Calculated properties

hcp osmium, geometry optimized at the r²SCAN level / LAK + Boltzmann transport with a constant mean free path (remark: the same calculation in r2SCAN missed its lab check; the mean Hall coefficient's sign depends on the scattering that is assumed) / 295 K ordinary Hall coeff. (low field, B along a, − for electrons, + for holes) 0.089 ×10⁻¹⁰ m³/C / low-field ordinary Hall coefficient RH at 295 K for B ∥ c -0.576 ×10⁻¹⁰ m³/C / ordinary ⟨RH⟩ (295 K, B → 0, orientation average) -0.133 ×10⁻¹⁰ m³/C
bare Ru(0001), reaction Hf(OiPr)4 → Hf(OiPr)3* + OiPr* (Hf(OiPr)4 = tetraisopropoxohafnium) at a full inhibitor layer of butanethiol (bound by BuSH → C4H9S* + ½ H2; 5.7 per nm²), 1.57 nm² cell, gas at 10 Pa / transition-state theory on rev-vdW-DF2//r²SCAN+rVV10 (remark: not checked against measurements; a surface atom is drawn up, over an unknown barrier; from a constrained structure, not a true saddle; its electronic state is in doubt; the final products' energy is unknown; with estimated vibrations) / log10 of the net turnover frequency in s⁻¹ at 150 °C, neglecting competing reactions -97.3 / log10 of the net turnover frequency in s⁻¹ at 250 °C, neglecting competing reactions -79.8 / log10 of the net turnover frequency in s⁻¹ at 350 °C, neglecting competing reactions -67.8
wurtzite AlN with substitutional Hf (4.17% of cations) and substitutional C (4.17% of anions), no applied stress, one SQS realization with cell contents Al46Hf2C2N46, uniformly poled (one domain) / DFT-HSE06 (remark: not checked against measurements) / piezoelectric stress coefficient e33 1.95 C m⁻² / piezoelectric stress coefficient e31 -0.67 C m⁻² / piezoelectric stress coefficient e15 -0.28 C m⁻² / piezoelectric stress constant e31,f of a clamped thin film -1.29 C m⁻²
reaction [VO(OH)3] + C2H4O2 ⇌ [VO(C2H3O2)(OH)2(H2O)] in aqueous solution, ligand, in any protonation state: acetate / r²SCAN-D4/SMD//B3LYP-D4 with 12 explicit outer waters (remark: not checked against measurements, and ωB97M-V/SMD's mean absolute error on binding constants is 1.8 log units) / logarithmic equilibrium constant log K at 25 °C -3.2
tungsten mononitride in Pm-3m, interstitial Zn / DFT-r2SCAN (remark: not checked against measurements) / dissolution energy of Zn, referenced to bulk Zn 1.55 eV
wurtzite gallium(III) nitride in P63mc, interstitial F complexed with a vacant Ga site, q = -1, S = 1/2, approximately C1 symmetry / r²SCAN on HSE06 geometries / net unpaired spin on all fluorine atoms combined 0.03 electrons / net unpaired spin on all gallium atoms combined -0.02 electrons / net unpaired spin on all nitrogen atoms combined 0.99 electrons
gas-phase reaction Sn(NEtMe)4 → SnH(NEtMe)3 + MeN=CHMe / transition-state theory on r²SCAN-D4//PBE0-D3(BJ) (remark: not checked against measurements) / log10 of the first-order rate coefficient at the high-pressure limit, in s⁻¹, at 200 °C -8.6 / log10 of the first-order rate coefficient at the high-pressure limit, in s⁻¹, at 300 °C -4.8 / log10 of the first-order rate coefficient at the high-pressure limit, in s⁻¹, at 400 °C -2.1
gaseous CrOBr3⁻, triplet, anion of: tribromooxochromium / r²SCAN-D4//ωB97X-D3(BJ) (remark: the singlet is spin-contaminated, so the true gap is probably about twice this) / singlet–triplet splitting ΔEST (singlet minus triplet, no ZPE) 0.40 eV
single P-for-Al substitution in the terminating Al plane of NiAl(100) / r²SCAN+rVV10 on rescaled rev-vdW-DF2 geometries (remark: the same calculation in rev-vdW-DF2 missed its lab check on pure metals; the clean slab may be magnetic; metastable, as the impurity lies lower away from the site) / substitution energy E_sub with PH3 gas minus 3/2 H2 as the P reservoir and solid Al as the Al reservoir -0.15 eV
capture of a free electron by vapor-phase GeF(NH2)3 with dissociation to GeF(NH2)2⁻ + NH2 / ωB97M-V//ωB97X-D3(BJ) (remark: not checked against measurements) / thermodynamic threshold (T = 0 K) 1.60 eV
aqueous conversion of [Mg(C2H4O7P2)(H2O)4]²⁻ (octahedral, singlet, ligand bound by 2 phosphoryl O, protonated at alcohol O) to [Mg(C2H4O7P2)(H2O)3]²⁻ (square pyramidal, singlet, ligand bound by 2 phosphoryl O, protonated at alcohol O), balanced by liquid water; ligand, in any protonation state: 1-hydroxyethane-1,1-diphosphonate / r²SCAN-D4/SMD//B3LYP-D4 with no outer waters (remark: not checked against measurements) / ΔG°(25 °C) 11.5 kJ mol⁻¹
CH3CCHCC* → CH3CCH* + C2* on Mo(321) / harmonic transition-state theory on rev-vdW-DF2 (remark: this method missed its lab check on barriers; the barrier may be far too high, as the path may not begin at the reactant's lowest pose) / log₁₀ of the forward rate constant kf (s⁻¹) at 200 °C 6.1 / log₁₀ of the forward rate constant kf (s⁻¹) at 300 °C 7.3 / log₁₀ of the forward rate constant kf (s⁻¹) at 400 °C 8.1 / log10(k_rev/s⁻¹) at 300 °C, per site at unit coverages 1.2
C40 niobium disilicide / PBEsol + Boltzmann transport (remark: the same calculation in r2SCAN missed its lab check) / a-axis phonon-limited resistivity at 373 K 54.3 μΩ-cm / phonon-limited electrical resistivity along c at 373 K 29.6 μΩ-cm / direction-averaged phonon-limited resistivity at 373 K 42.5 μΩ-cm
amorphous In-Ga-Zn oxide (In:Ga:Zn = 2:1:1), O atom (bonded to 1 In, 1 Ga and 1 Zn; 2.86 Å from the defect) at an O vacancy (charge 0; the missing O was bonded to 2 Ga and 1 Zn; nearest metals Ga at 1.4 Å, Ga at 1.5 Å, Zn at 2.1 Å, Ga at 2.8 Å and Ga at 3.7 Å) / DFT-r2SCAN (remark: not checked against measurements; a learned potential made the glass; with the core hole its sign may differ) / O 1s binding energy shift in the initial-state approximation, relative to the O mean in the pristine film 0.11 eV / initial-state O 1s core-level shift (CLS) from the same atom's binding energy in the pristine structure 0.15 eV
HfSiO4 in I41/amd, N on O's site next to interstitial H, charge -1, spin 1/2, about C1 symmetry, nucleus: Si with 4 O at 1.61 to 1.63 Å, 3.68 Å from the atom with the most spin / PBEsol on HSE06 geometries (remark: this charge is never the stable one; not a gapped ground state in this method; the isotropic part lacks core polarization) / ²⁹Si isotropic hf coupling (Axx + Ayy + Azz)/3 -1.65 MHz / A_dip(²⁹Si) (A∥ = A_iso + 2A_dip) -1.06 MHz
amorphous InGaZnO4 (cooled at 3 K/ps) / DFT-r2SCAN (remark: a learned potential made the glass) / mean In-O bond distance 2.182 Å / mean Ga-O bond distance 1.888 Å / mean Zn-O bond distance 2.015 Å / In coordination number (average) 5.54 / Ga coordination number (average) 4.32 / Zn coordination number (average) 4.23
amorphous SiO2 with 4.1 OH/nm², reaction Ru(PhEt)(Et-chd) → Ru(PhEt)* + Et-chd (Ru(PhEt)(Et-chd) = (1-ethyl-1,4-cyclohexadiene)(ethylbenzene)ruthenium) at a full inhibitor layer of (dimethylamino)trimethylsilane (bound by SiMe3(NMe2) + H* → SiC3H9* + C2H7N; 2.8 per nm²), less one molecule per cell,, in-plane cell area 1.45 nm², pressure of the gas 10 Pa / transition-state theory on optB88-vdW//r²SCAN+rVV10 (remark: not checked against measurements; from a constrained structure, not a true saddle; one patch of a glass that a learned potential made; the constraint may raise the top; the slab has a lower form; the top is only rough; with estimated vibrations) / log10 of the rate constant from the adsorbed state in s⁻¹ at 250 °C -16.3
Rh^h-stacked bilayer MoSe2 (AbA AbA), 4 GPa pressure applied perpendicular to the layers, first letter is the lowest site, anion sites in capitals / optB86b-vdW (remark: not checked against measurements; sensitive to the choice of valence shells) / generalized stacking fault energy (enthalpy) relative to AbA BcB 214.71 meV per unit cell / interlayer distance between facing atomic planes 3.413 Å
bixbyite indium sesquioxide in Ia-3, Si substituting for In, charge +1, on the In site with 6 O at 2.18 Å, atom: O with 1 Si at 1.86 Å and 3 In at 2.22 to 2.31 Å, 1.9 Å from the defect / HSE06 ΔSCF on r²SCAN geometries (remark: such values missed their lab check) / O 1s XPS chemical shift relative to the defect-free host 0.50 eV
gas-phase reaction In(allyl)3 → In(allyl)2 + allyl / a collision-limit estimate on CCSD(T)//PBE0-D3(BJ) (remark: not checked against measurements; the program warned about an electronic state) / log10 of an upper bound on the high-pressure rate constant in s⁻¹ at 200 °C -1.5 / log10 of an upper bound on the high-pressure rate constant in s⁻¹ at 300 °C 2.2 / log10 of an upper bound on the high-pressure rate constant in s⁻¹ at 400 °C 4.8
SiH2F2* on Ni/Si-terminated NiSi(111) / r²SCAN+rVV10//rev-vdW-DF2 (remark: the same calculation in rev-vdW-DF2 missed its lab check on binding energies) / harmonic-oscillator adsorption free energy at 10 Pa, 200 °C 0.78 eV / harmonic-oscillator adsorption free energy at 10 Pa, 300 °C 1.00 eV / harmonic-oscillator adsorption free energy at 10 Pa, 400 °C 1.21 eV
unimolecular decomposition of WOCl(g) to WCl(g) and O(g) / PBE0-D3(BJ)//ωB97X-D3(BJ) (remark: not checked against measurements) / bond cleavage energy at 0 K 7.34 eV
gaseous butylphosphonic acid (BuPO3H2), C atom (bonded to 2 H and 2 C; C-C 1.52 Å), free molecule / r²SCAN+rVV10 / bonded C–H distance 1.10 Å
breaking of the Si-N bond by H2PO4⁻(aq) in SiN_x modeled as the cluster Si(NH2)3-NHSiH3, with 3 extra explicit water molecules and 1 M etchant, via an associative route / ωB97M-V/SMD//B3LYP-D4 (remark: this method missed its lab check) / Eel(product complex) − Eel(separated reactants) -84.9 kJ mol⁻¹
dissociation of adsorbed HCOOH into adsorbed COOH and H on CH2CHCH2-precovered Rh(111) (3.0 CH2CHCH2 per nm²), periodic surface cell of 1.01 square nanometres / harmonic transition-state theory on r²SCAN+rVV10//rev-vdW-DF2 (remark: the same calculation in rev-vdW-DF2 missed its lab check on clean surfaces' barriers; any barrier to entering the layer is left out; the slab's lower magnetic state isn't used) / log10 of the reactive sticking coefficient at 300 °C, neglecting site blocking by the layer 0.0
gas-phase dissociative electron attachment e⁻ + BH2(NEt2) → BH(NEt2) + H⁻ / r²SCAN-D4//ωB97X-D3(BJ) (remark: not checked against measurements) / thermodynamic threshold (T = 0 K) 3.61 eV
hydrogen transfer from adsorbed SiHBr to the Si-terminated TiSi(210) surface (b < c < a setting) to form adsorbed SiBr / RPBE//rev-vdW-DF2 (remark: not checked against measurements) / reaction energy with each species adsorbed separately 0.21 eV
single Co atom adsorbed on a suspended h-BN monolayer / r²SCAN+rVV10 (remark: not checked against measurements) / charge-neutral formation energy, hcp Co reference 4.13 eV
gaseous OsI4, name: osmium tetraiodide / ωB97M-V//ωB97X-D3(BJ) / osmium 5d content of the orbital containing the added electron in the relaxed negative ion 80 % / iodine 5p content of the orbital containing the added electron in the relaxed negative ion 10 % / osmium 6s content of the orbital containing the added electron in the relaxed negative ion 10 % / rms radius of the added electron's orbital at the anion equilibrium geometry 1.5 Å
the aqueous cleavage of the Ge-Sn bond of GeF3-SnH3 (a cluster model of GeSn) by water, 3 further explicit waters, in pure water, associative path / r²SCAN-D4/SMD//B3LYP-D4 (remark: this method missed its lab check; the change with temperature is unreliable) / decadic logarithm of the Eyring–Polanyi rate per bond in s⁻¹ at 80 °C in neat water -9.4 / decadic logarithm of the Eyring–Polanyi rate per bond in s⁻¹ at 160 °C in neat water -7.1
aqueous cleavage of the Si-Si bond of Si(OSiH3)(SiH3)(OH)-SiH3 (a cluster model of silicon with oxygen) by water, extra explicit H2O: 3, medium: pure water, mechanism: associative / LC-ωPBE-D3(BJ)/SMD//B3LYP-D4 (remark: this method missed its lab check) / Gibbs free energy of association of the separated reactants into the reactant complex at 25 °C 16.5 kJ mol⁻¹ / Gibbs free energy of the first intermediate (adduct) relative to the separated reactants at 25 °C 84.4 kJ mol⁻¹ / ΔG_TS2 (Si-Si breaking, T = 25 °C, relative to the free reactants) 97.4 kJ mol⁻¹ / Gibbs energy of the 2nd intermediate with respect to the infinitely separated reactants at 25 °C (bond ruptured, new group attached to the centre) 86.6 kJ mol⁻¹ / ΔG of the product complex vs. separated reactants (25 °C) -91.6 kJ mol⁻¹
reaction SeH(SiH3)⁺(g) → Se(SiH3)(g) + H⁺(g) / ωB97M-V//ωB97X-D3(BJ) (remark: not checked against measurements) / fragmentation energy at 0 K 7.56 eV